First-principles data

We ran DSH+SOC on C12H14N2O2Te4 (P21/c, #14) and found that its computed Eg is 2.0 eV.
When Mg4Zr4CuPd7 (Cm) is calculated with optPBE-vdW, the DOS near EF (about ±0.4 eV) is 0.659 states/eV per atom.
We ran PET-MAD-S 1.6 (machine-learned potential) on Mg5ZnS2Te4 (P3m1, #156) and found that its lowest q = 0 optical phonon frequency ν_opt (minus sign if imaginary) is 23.25 cm-1.
We ran DFT-r2SCAN on InSbSe2 (P4/mmm) (remark: doubtful: the cell is unstable against strain in DFT) and found that its elastic tensor component C11 is 64.36 GPa, its elastic tensor component C12 is 64.98 GPa, its elastic tensor component C13 is 47.39 GPa, its elastic tensor component C33 is 85.42 GPa, its elastic tensor component C44 is 10.66 GPa and its shear modulus (VRH average) is 21.01 GPa.
When Zr8Au4Zn3Hg (Immm) is calculated with DFT-PBEsol, the formation enthalpy is -0.4 eV/atom.
We ran r2SCAN+D3(BJ) on C14H14N4O4 (P-1, #2) and found that its lattice constant a is 4.624 Å, its length of lattice vector b is 8.615 Å, its volumetric mass density is 1.526 g/cm³ and its mean NN distance is 1.135 Å.
When Y4Ti3O12 (R-3, #148) is calculated with MACE-MPA-0 (machine-learned potential) (remark: without LO-TO splitting), the maximum zone-center phonon frequency (no LO-TO splitting) is 756 cm-1.
When V5Ru4Pt (P4/mmm, #123) is calculated with DFT-PBEsol, the mean atomic volume is 13 A^3/atom.